DFT results

We ran r2SCAN meta-GGA on a Sn atom occupying a Mo lattice site in dimolybdenum carbide [Pbcn] and found that its Bader charge of Sn is 0.73 e, its magnetic moment of Sn is 0 μB, its relaxation volume is 4.7 Å³, its shortest Sn-C distance is 2.28 Å and its shortest Sn-Mo distance is 2.80 Å.
When Sn_i in amorphous Zr2Al2O7 (charge state +4, averaged over the lowest-energy site in each cell) is calculated with r2SCAN meta-GGA (remark: a learned potential made the glass), the Bader charge of Sn is 2.60 e and the net spin moment is 0.0 μB.
We ran r2SCAN meta-GGA on a Sn atom occupying a Hf lattice site adjacent to a Ta atom occupying a Hf lattice site in m-hafnium oxide (charge +1, atom: Sn with 7 O at 2.02 to 2.51 Å, part of the defect) and found that its Bader charge of Sn (ground state) is 2.56 e.
When Sn migration by the vacancy mechanism in HfB2 [P6/mmm] (on Hf's site, paired with a vacancy of Hf) is calculated with r2SCAN meta-GGA, the Bader charge of Sn (in the lowest state) is 1.16 e, the magnetic moment of Sn (in the lowest state) is 0 μB, the relaxation volume (in the lowest state) is -0.1 Å³, the shortest Sn-B distance (in the lowest state) is 2.41 Å and the shortest Sn-Hf distance (in the lowest state) is 2.97 Å.
We ran r2SCAN meta-GGA on Sn_i in amorphous Ni50Ta50 (seeded in the largest open-volume sites and relaxed, site-averaged) (remark: a learned potential made the glass) and found that its Bader charge of Sn (at rest) is -0.24 e, its Bader volume of Sn (at rest) is 18.7 Å³, its magnetic moment of Sn (at rest) is 0 μB and its distance from Sn to its nearest atom (at rest) is 2.48 Å.